1. Mg3CdHg2S6 (C2/m, No. 12): hybrid DFT (HSE06) E_f -0.87 eV atom⁻¹
2. Rh2NiCu4 (I4/mmm, No. 139): SevenNet-0 (machine-learned potential) (remark: doubtful: it relaxed to a cell whose proportions differ from the given one's by over 8%) E_f 0.22 eV atom⁻¹